Computed values

BaZn2Bi2 in Pnma by DFT-HSE06 -> theoretical band gap with SOC 0.00 eV
hexagonal ZrTe2 in P6_3mc by r²SCAN+rVV10 -> theoretical band gap with SOC 0.00 eV